formula  case  functional  remark  ¹¹⁵In HFC tensor principal value closest to zero [MHz]  intermediate-magnitude principal value of the ¹¹⁵In hyperfine tensor [MHz]  largest-magnitude principal value of the ¹¹⁵In hyperfine tensor [MHz]
bixbyite In$_2$O$_3$  Au$_\text{In}$, charge +1, spin 1/2, on the In site with 6 O at a mean 2.18 Å, about Ci symmetry, nucleus: In with 6 O at 2.11 to 2.23 Å, 3.84 Å from the atom with the most spin, mean of 2 alike  HSE06  this charge is never the stable one; the isotropic part lacks core polarization  -4.00  -5.56  -5.84